Calculated properties

According to r²SCAN-D4//PBE0-D3(BJ), the gas-phase reaction Si(OMe)3(OiPr) → Si(OH)(OMe)3 + propene (remark: not checked against measurements) has a reaction enthalpy at 298 K of 65.9 kJ/mol.
According to PBE0-D3(BJ)//ωB97X-D3(BJ), the gas-phase oxidative addition of Si2H6 to Co(CO)3 to form Co(SiH3)2(CO)3 (remark: the same calculation in ωB97M-V missed its lab check on transition metals' reaction enthalpies; the bond is only partly broken in the product) has a reaction enthalpy at 298 K of -72.3 kJ/mol.
At the ωB97M-V//ωB97X-D3(BJ) level, the formation of V(NH2NH)(OH)Cl3 from VOCl3 and N2H4 via gas-phase addition (remark: not checked against measurements) shows a reaction enthalpy at 298 K of 35.8 kJ/mol, a Gibbs energy of reaction at 100 °C and 1 bar of 99.3 kJ/mol, a Gibbs energy of reaction at 200 °C and 1 bar of 116.1 kJ/mol, a Gibbs energy of reaction at 300 °C and 1 bar of 132.7 kJ/mol and a Gibbs energy of reaction at 400 °C and 1 bar of 148.9 kJ/mol.
At the PBE0-D3(BJ) level, the gas-phase reaction Ba(OEt)2 → BaH(OEt) + MeCHO (remark: not checked against measurements) shows a reaction enthalpy at 298 K of 233.5 kJ/mol and a reaction entropy at 298 K and 1 bar of 168 J/(mol K).
At the PBE0-D3(BJ)//ωB97X-D3(BJ) level, the gas-phase ligand exchange Al(CH3CH(CH3)O)(CH3)2 + Si2H6 → AlH(CH3)2 + CH3CH(CH3)OSiH2SiH3 (remark: not checked against measurements) shows a reaction enthalpy at 298 K of 62.4 kJ/mol.
At the PBE0-D3(BJ)//ωB97X-D3(BJ) level, gas-phase abstraction from SiH2Cl2 by SiH3 to form SiH2Cl and SiH3Cl shows a reaction enthalpy at 298 K of 6.2 kJ/mol.
At the ωB97M-V//PBE0-D3(BJ) level, the gas-phase reaction cyclo[CH(SiCl3)CHCHCHCH] → cyclo[C(SiCl2)CHCHCHCH] + HCl (remark: not checked against measurements) shows a reaction enthalpy at 298 K of 303.1 kJ/mol.
At the PBE0-D3(BJ) level, the gas-phase reaction BF3 → BF2 + F (remark: not checked against measurements) shows a reaction enthalpy at 298 K of 691.0 kJ/mol and a reaction entropy at 298 K and 1 bar of 151 J/(mol K).
According to r²SCAN-D4//PBE0-D3(BJ), the gas-phase reaction PH2(NiPr2) → PH3 + iPrN=CMe2 (remark: not checked against measurements) has a reaction enthalpy at 298 K of 41.1 kJ/mol.
According to ωB97M-V//ωB97X-D3(BJ), the gas-phase oxidative addition RhCp(CO) + SiH2Cl2 → RhH(SiHCl2)Cp(CO) (remark: this method missed its lab check on transition metals' reaction enthalpies) has a reaction enthalpy at 298 K of -228.1 kJ/mol, a Gibbs energy of reaction at 100 °C and 1 bar of -159.1 kJ/mol, a Gibbs energy of reaction at 200 °C and 1 bar of -139.7 kJ/mol, a Gibbs energy of reaction at 300 °C and 1 bar of -120.5 kJ/mol and a Gibbs energy of reaction at 400 °C and 1 bar of -101.3 kJ/mol.
At the ωB97M(2)//PBE0-D3(BJ) level, the gas-phase reaction Al(C2H5)3 → Al(C2H5)2(CH2) + CH3 (remark: not checked against measurements) shows a reaction enthalpy at 298 K of 346.5 kJ/mol.
According to ωB97M-V//PBE0-D3(BJ), the gas-phase reaction Al(C2H5)Cl2 → Al(CH2)Cl2 + CH3 (remark: not checked against measurements) has a reaction enthalpy at 298 K of 351.3 kJ/mol.